formula  symmetry  functional  calculated energy band gap [eV]
In2GaBAs4  Pm  DFT (LDA)  0.00